Task: estimate the r²SCAN+rVV10 with HSE06 band edges result for I4/mmm TiAl3(101) on C2/c SrGa4O7(100) (remark: this method failed a lab check: a barrier's change between two metals on one substrate).
Answer: n-type barrier height 0.735 eV and p-type barrier height 3.64 eV